Calculated properties

- Al₂CrMo₃C₂ (#156): MS-PBEl density of states within about 0.2 eV of the Fermi level 0.564 states/eV per atom
- SrNiSO6 (P312), +0.5% biaxial strain in the (0001) plane: r2SCAN meta-GGA electron effective mass 2.81 m_e
- SnHf₂GeO₈ (#119), shear strain of +1.5% between the [110] and [001] directions: AM05 calculated smallest direct gap 3.227 eV
- Ga₃Al₃Rh₄Ir₂ (#47), +2.4% strain applied along the [100] axis: HSE12 volume 13.4 Å³/atom
- Zn₂HgMg₂Te₅ (#160): HSE12 calculated smallest direct gap 1.703 eV
- L12 Fe3Ga (Pm-3m), spins parallel: r2SCAN meta-GGA magnetic moment 1.81 μB/atom
- thiourea (CH₄N₂S) (#62), +2.4% [001] uniaxial strain, lateral dimensions fixed: HSE06+D3 mean distance to the nearest neighbour 1.139 Å, shortest distance from S to its first shell of neighbours 1.705 Å, longest distance from S to its first shell of neighbours 1.705 Å
- Rh₃Fe (#194), at the lattice parameters of NbRh₃: r2SCAN meta-GGA calculated band gap 0.00 eV